First-principles data

compound & space group & case & theory & vacuum work function [eV] \\
\hline
RuCoAl$_{2}$ intermetallic & Fm$\bar{3}$m & (110) face, 8.2 Å thick film & LDA & 5.03 \\
fluorite-type lutetium dihydride(110) slab & Fm$\bar{3}$m & 7.0 Å thick film & r2SCAN & 1.73 \\